LAK on r2SCAN geometries run on low-density amorphous InGaZnO₄ (5.53 g/cm³), O atom (bonded to 1 Ga and 2 Zn; 3.48 Å from the defect) at interstitial H (charge +1; as a hydroxyl; nearest metals Ga at 2.3 Å, Zn at 2.4 Å, Zn at 2.5 Å, Zn at 2.5 Å and Ga at 2.9 Å) (remark: such values missed their lab check; a learned potential made the glass) finished: C_Q(¹⁷O) = 4.86 MHz